Calculated properties

Rb12Au6O (R-3), (01-12) surface / r2SCAN+rVV10 / E_surf 0.17 J/m²
Cs2PaF6 (P-3m1) / r2SCAN+rVV10 (remark: the magnetic order is undecided) / max. atomic moment 0.78 Bohr magnetons / magnetization 0.06 T / FM stabilisation energy against the most favourable competing order 0.0 meV per magnetic atom
Ca2BiScO6 (P21/c) / r2SCAN / E_f -2.68 eV atom⁻¹
CaGeN2 (I-42d) / r2SCAN / magnetic moment 0.00 Bohr magnetons per atom
Sr5W3O14 (Cc), gap: HSE06, wavelength: 532, thickness: 500 / r2SCAN with independent particles and HSE06's gap / polarization anisotropy of the absorption onset 0.14 eV / abs. coeff. (532 nm) 0.00 per μm / maximum theoretical power conversion efficiency (PCE) of a solar absorber layer 500 nm thick 0.0 % / independent-particle electronic dielectric constant 4.11 / Abbe number 26.0
HfTaAlC (P6_3mc) / r2SCAN / magnetic moment 0.00 Bohr magnetons per atom
Hf3GeO8 (I-42m) / r2SCAN+rVV10 / B_0 235 GPa
(1 1 1)-oriented SrBi4Ti4O15 surface (Cmcm) / r2SCAN / E_surf 0.85 J/m²